Computed values

When a pair made of Zn substituting for In and Zn substituting for In in cubic In2O3 (charge -1, spin 1/2, on the In site with 6 O at a mean 2.18 Å and the In site with 6 O at a mean 2.19 Å, about C1 symmetry, nucleus: In with 6 O at 2.14 to 2.25 Å, 2.25 Å from the atom with the most spin) is calculated with PBEsol on HSE06 geometries (remark: this charge is never the stable one; the isotropic part lacks core polarization), the ¹¹⁵In isotropic hyperfine constant is -107 MHz and the anisotropic ¹¹⁵In hyperfine interaction constant b (A∥ = a + 2b) is -1.68 MHz.
When an ordered monolayer of the thiol C18H38S (R-SH → RS* + ½ H2, R = octadecyl) on uncoated ZrN(100) substrate (2-molecule cell, 3.82 molecules/nm²) is calculated with optB88-vdW on rev-vdW-DF2 geometries (remark: not checked against measurements; noisy by about 0.05 eV), the work function of the bare surface is 2.70 eV.